Crystal & Symmetry & Theory & Remark & Result & measured \\
\hline
TiZn2Si & P4/mmm & optB88-vdW & - & formation energy from the elements -0.3 eV/atom & - \\
ordered NiIn₀.₂₅Al₀.₇₅ & P4/mmm & GGA-PBEsol & without LO-TO splitting & highest-frequency Γ mode without LO–TO splitting 374 cm⁻¹ & - \\
Al₂AgLiS₄ & I4̄ & DSH & - & calculated energy gap 4.7 eV & - \\
GeAs₂Te₄ & R3̄m & r2SCAN+rVV10 & - & length of lattice vector a 4.085 Å; c lattice constant 40.28 Å; mass per unit volume 6.271 g/cm^3; mean nearest-neighbour (NN) spacing 2.872 Å; shortest bond length from Te to its first coordination sphere 2.828 Å; distance from tellurium to the furthest atom in its first coordination sphere 2.999 Å & a = 4.083, c = 40.38 Å (trigonal), density 6.26 g/cm³ (trigonal, X-ray density) \\